Simulation summary

tetragonal BaMnCuAs2 (P4/nmm, #129) by r²SCAN → shear modulus G 30 GPa, Young's modulus of elasticity 76 GPa
tetragonal Sr3AlO (P4/mmm, #123) by r²SCAN → shear modulus G 29 GPa, Young's modulus of elasticity 71 GPa
orthorhombic ThFeAl4 (Cmcm, #63) by r²SCAN → shear modulus G 61 GPa, Young's modulus of elasticity 151 GPa
tetragonal ZnRu4O10 (P4_2/mnm, #136) by r²SCAN → shear modulus G 87 GPa, Young's modulus of elasticity 233 GPa
Heusler CeAu2In by r²SCAN → shear modulus G 17 GPa, Young's modulus of elasticity 48 GPa
orthorhombic NdSbSe (Pnma, #62) by r²SCAN → shear modulus G 42 GPa, Young's modulus of elasticity 104 GPa
tetragonal MgZnSi2As4 (I-4, #82) by r²SCAN+rVV10 → shear modulus G 38 GPa, Young's modulus of elasticity 98 GPa
orthorhombic Sc5HfRh6 (Cmmm, #65) by r²SCAN → shear modulus G 48 GPa, Young's modulus of elasticity 130 GPa
orthorhombic Tm3Al4 (Immm, #71) by r²SCAN → shear modulus G 57 GPa, Young's modulus of elasticity 136 GPa
tetragonal Cd2Tl5 (I4/mmm, #139) by r²SCAN+rVV10 → shear modulus G 7 GPa, Young's modulus of elasticity 19 GPa
rhombohedral ZnAlAsS (R3m, #160) by r²SCAN → shear modulus G 40 GPa, Young's modulus of elasticity 102 GPa
orthorhombic Ba3AlP3 (Cmce, #64) by r²SCAN+rVV10 → shear modulus G 21 GPa, Young's modulus of elasticity 54 GPa